* Y₄Mg₅ (I4/mmm): DFT-r2SCAN formation energy per atom -0.04 eV atom⁻¹
* KLiCdO₂ (C2/m): DFT-r2SCAN main component V_zz of the EFG tensor at K 1.68 ×10²¹ V/m², asymmetry parameter of the electric field gradient at K 0.19, absolute value of the nuclear quadrupole coupling constant of potassium 2.45 MHz, highest NQR transition frequency for K 1.23 MHz, main component V_zz of the EFG tensor at Li -0.101 ×10²¹ V/m², asymmetry parameter of the electric field gradient at Li 0.63
* Ba₄YCo₃O₁₂ (Cm): r²SCAN+U calculated bandgap 0.40 eV
* SrMg₂In₃ (Cmcm): DFT-r2SCAN average QTAIM charge of Sr 1.36 e, average QTAIM charge of Mg 1.39 e, average QTAIM charge of In -1.38 e